Compound & Space group & Case & Theory & Remark & Result \\
\hline
AuAg3In & R3m & - & r2SCAN+SOC & - & density of states within about 0.2 eV of the Fermi energy 0.275 states/eV per atom \\
In2HfO5 & Cmcm & (001) surface, 5.4 Å thick layer & HISS+SOC & - & CBM depth below vacuum 3.11 eV \\
YScCTe & P63mc & - & PBEsol & - & density of states within about 0.4 eV of the Fermi energy 0.249 states/eV per atom \\
TaWSe4 & Pmma & sheet, 1 layer & r²SCAN & doubtful: it includes the strain energy of another functional's geometry & formation energy -0.74 eV per atom \\
Ti2CF2 & - & neutral titanium vacancy in a sheet, pure-element reservoirs, 45-atom supercell & HSE06 & doubtful: it includes the strain energy of another functional's geometry & E_f 3.17 eV \\
Sr2Au5Al5 & Pmmm & indium replacing aluminum (next to 3 Al and 5 Au), 1 of 10 replaced & r²SCAN & - & ΔE_sub 0.33 eV \\
triiron tetraselenide & R-3 & sulfur replacing selenium (4-fold site), 1 of 16 replaced & PBEsol & - & cell length a 8.977 angstrom; unit-cell parameter c 10.12 angstrom; average bond length at the dopant site (4 nearest neighbors) 2.226 angstrom; relative change in mean atomic volume -0.986 % \\
SrCa2Te3 & Immm & (010) surface, 12.8 Å thick layer & SevenNet-0 (machine-learned potential) & - & surface formation energy 0.24 J/m^2 \\
Ni6BSi2 & P31m & neutral Ni vacancy (13-fold site), 27-atom cell, from the pure elements & PBEsol & - & E_f 1.19 eV \\
V9Te8 & P1 & niobium replacing vanadium (site 1 of 9), 1 of 18 replaced & r2SCAN+D3(BJ)-ATM & - & density of states within about 0.4 eV of the Fermi energy 0.603 states/eV per atom \\
TiMoSiC3 & P3m1 & neutral antisite carbon on the molybdenum sublattice (site 1 of 2), 48-site supercell & WC & - & density of states within about 0.4 eV of the Fermi energy 0.235 states/eV per atom \\
Ti3Zn2N & P4132 & - & r²SCAN & - & density of states within about 0.4 eV of the Fermi energy 0.883 states/eV per atom \\